r2SCAN run on Cu15Nb2V3S20 (P-42m) finished: n-type DOS effective mass = 2.6 m₀, Nc at 300 K = 1e+20 per cm³, splitting between the lowest and second-lowest conduction bands = 0.03 eV, hole mass = 1.1 m₀, density-of-states mass md* for holes = 1.4 m₀, NV (300 K) = 4.3e+19 per cm³
r2SCAN+rVV10 run on Rb2LiNbS4 (Fddd) finished: n-type DOS effective mass = 2.6 m₀, Nc at 300 K = 1.1e+20 per cm³, splitting between the lowest and second-lowest conduction bands = 0.00 eV, hole mass = 2.0 m₀, density-of-states mass md* for holes = 3.5 m₀, NV (300 K) = 1.6e+20 per cm³
r2SCAN run on RbH₂PO₄·H₂O (P2₁/c, no. 14) finished: n-type DOS effective mass = 0.51 m₀, Nc at 300 K = 9e+18 per cm³, splitting between the lowest and second-lowest conduction bands = 1.85 eV, hole mass = 44 m₀, density-of-states mass md* for holes = 20 m₀, NV (300 K) = 2.3e+21 per cm³
r2SCAN+rVV10 run on SrAs₂S₄ (P1, no. 1) finished: n-type DOS effective mass = 1.1 m₀, Nc at 300 K = 2.7e+19 per cm³, splitting between the lowest and second-lowest conduction bands = 0.54 eV, hole mass = 1.9 m₀, density-of-states mass md* for holes = 4.2 m₀, NV (300 K) = 2.2e+20 per cm³
r2SCAN+U run on MgCoCr4O8 (F-43m) finished: n-type DOS effective mass = 2.5 m₀, Nc at 300 K = 1e+20 per cm³, spacing of the two lowest conduction bands in the spin channel of the CBM = 0.12 eV, hole mass = 8.4 m₀, density-of-states mass md* for holes = 6.5 m₀, NV (300 K) = 4.2e+20 per cm³
r2SCAN+rVV10 run on C6HOF5 (P21/c) finished: n-type DOS effective mass = 0.64 m₀, Nc at 300 K = 1.3e+19 per cm³, splitting between the lowest and second-lowest conduction bands = 0.81 eV, hole mass = 11 m₀, density-of-states mass md* for holes = 15 m₀, NV (300 K) = 1.4e+21 per cm³
r2SCAN run on Ca₃Zr₂O₇ (Cmcm, no. 63) finished: n-type DOS effective mass = 1.0 m₀, Nc at 300 K = 2.7e+19 per cm³, splitting between the lowest and second-lowest conduction bands = 0.14 eV, hole mass = 2.9 m₀, density-of-states mass md* for holes = 3.3 m₀, NV (300 K) = 1.5e+20 per cm³
r2SCAN+U run on Ti₈O₁₅ (P1, no. 1) finished: n-type DOS effective mass = 3.5 m₀, Nc at 300 K = 1.6e+20 per cm³, spacing of the two lowest conduction bands in the spin channel of the CBM = 0.00 eV, exchange splitting between the conduction band minima of the two spin channels = 0.02 eV, hole mass = 19 m₀, density-of-states mass md* for holes = 6.1 m₀
r2SCAN+rVV10 run on KIBr (I4/mmm, no. 139) finished: n-type DOS effective mass = 1.1 m₀, Nc at 300 K = 3e+19 per cm³, splitting between the lowest and second-lowest conduction bands = 2.34 eV, hole mass = 1.8 m₀, density-of-states mass md* for holes = 6.1 m₀, NV (300 K) = 3.8e+20 per cm³
r2SCAN+U run on Sm₂NiMnO₆ (P2₁/c, no. 14) finished: n-type DOS effective mass = 2.2 m₀, Nc at 300 K = 8.2e+19 per cm³, spacing of the two lowest conduction bands in the spin channel of the CBM = 0.00 eV, exchange splitting between the conduction band minima of the two spin channels = 0.90 eV, hole mass = 1.5 m₀, density-of-states mass md* for holes = 1.7 m₀
r2SCAN+rVV10 run on Rb4LaNp3S8 (R-3m) finished: n-type DOS effective mass = 0.58 m₀, Nc at 300 K = 1.1e+19 per cm³, spacing of the two lowest conduction bands in the spin channel of the CBM = 0.00 eV, exchange splitting between the conduction band minima of the two spin channels = 0.37 eV, hole mass = 1.6 m₀, density-of-states mass md* for holes = 2.1 m₀
r2SCAN+rVV10 run on formic acid (CH₂O₂) finished: n-type DOS effective mass = 3.0 m₀, Nc at 300 K = 1.3e+20 per cm³, splitting between the lowest and second-lowest conduction bands = 0.00 eV, hole mass = 6.8 m₀, density-of-states mass md* for holes = 13 m₀, NV (300 K) = 1.1e+21 per cm³
r2SCAN+rVV10 run on C₁₂H₁₀Cl₃N₂Sb (P1̄, no. 2) finished: n-type DOS effective mass = 4.2 m₀, Nc at 300 K = 2.1e+20 per cm³, splitting between the lowest and second-lowest conduction bands = 0.19 eV, hole mass = 8.0 m₀, density-of-states mass md* for holes = 8.6 m₀, NV (300 K) = 6.3e+20 per cm³
r2SCAN run on CeYO₂Se (Cm, no. 8) finished: n-type DOS effective mass = 1.6 m₀, Nc at 300 K = 5.1e+19 per cm³, spacing of the two lowest conduction bands in the spin channel of the CBM = 0.35 eV, exchange splitting between the conduction band minima of the two spin channels = 0.43 eV, density-of-states mass md* for holes = 24 m₀, NV (300 K) = 2.9e+21 per cm³
r2SCAN+rVV10 run on C₉H₄OF₄ (P1, no. 1) finished: n-type DOS effective mass = 4.2 m₀, Nc at 300 K = 2.1e+20 per cm³, splitting between the lowest and second-lowest conduction bands = 0.66 eV, hole mass = 4.3 m₀, density-of-states mass md* for holes = 7.2 m₀, NV (300 K) = 4.9e+20 per cm³
r2SCAN+rVV10 run on C24H19NO5S (P1) finished: n-type DOS effective mass = 7.5 m₀, Nc at 300 K = 5.2e+20 per cm³, splitting between the lowest and second-lowest conduction bands = 0.09 eV, hole mass = 13 m₀, density-of-states mass md* for holes = 10 m₀, NV (300 K) = 8.2e+20 per cm³
r2SCAN+U run on MnCr₃(PO₄)₄ (Pm, no. 6) finished: n-type DOS effective mass = 3.9 m₀, Nc at 300 K = 1.9e+20 per cm³, spacing of the two lowest conduction bands in the spin channel of the CBM = 1.34 eV, exchange splitting between the conduction band minima of the two spin channels = 1.25 eV, hole mass = 3.3 m₀, density-of-states mass md* for holes = 2.3 m₀
r2SCAN run on Ag2MgPdF6 (C2/m) finished: n-type DOS effective mass = 18 m₀, Nc at 300 K = 1.9e+21 per cm³, splitting between the lowest and second-lowest conduction bands = 1.48 eV, hole mass = 6.1 m₀, density-of-states mass md* for holes = 8.3 m₀, NV (300 K) = 5.9e+20 per cm³
r2SCAN run on LaMg2CrH8 (P-3m1) finished: n-type DOS effective mass = 1.3 m₀, Nc at 300 K = 3.9e+19 per cm³, spacing of the two lowest conduction bands in the spin channel of the CBM = 0.43 eV, hole mass = 2.2 m₀, density-of-states mass md* for holes = 5.9 m₀, NV (300 K) = 3.6e+20 per cm³
r2SCAN run on Rb₃ScCr₂S₆ (C2/m, no. 12) finished: n-type DOS effective mass = 3.7 m₀, Nc at 300 K = 1.8e+20 per cm³, spacing of the two lowest conduction bands in the spin channel of the CBM = 0.04 eV, exchange splitting between the conduction band minima of the two spin channels = 0.14 eV, hole mass = 3.2 m₀, density-of-states mass md* for holes = 3.3 m₀
r2SCAN+rVV10 run on KPbAsCl₆ (P312, no. 149) finished: n-type DOS effective mass = 0.85 m₀, Nc at 300 K = 2e+19 per cm³, splitting between the lowest and second-lowest conduction bands = 0.44 eV, hole mass = 3.1 m₀, density-of-states mass md* for holes = 2.7 m₀, NV (300 K) = 1.1e+20 per cm³
r2SCAN run on Ag₅BiSe₄ (Immm, no. 71) finished: n-type DOS effective mass = 0.89 m₀, Nc at 300 K = 2.1e+19 per cm³, splitting between the lowest and second-lowest conduction bands = 1.10 eV, hole mass = 0.38 m₀, density-of-states mass md* for holes = 1.7 m₀, NV (300 K) = 5.7e+19 per cm³
r2SCAN run on Ca₄MgF₁₀ (I4/m, no. 87) finished: n-type DOS effective mass = 0.57 m₀, Nc at 300 K = 1.1e+19 per cm³, splitting between the lowest and second-lowest conduction bands = 1.18 eV, hole mass = 2.4 m₀, density-of-states mass md* for holes = 7.4 m₀, NV (300 K) = 5.1e+20 per cm³
r2SCAN run on Ba4Zr3TiO12 (P4/mmm) finished: n-type DOS effective mass = 1.2 m₀, Nc at 300 K = 3.5e+19 per cm³, splitting between the lowest and second-lowest conduction bands = 0.68 eV, hole mass = 3.3 m₀, density-of-states mass md* for holes = 9.9 m₀, NV (300 K) = 7.9e+20 per cm³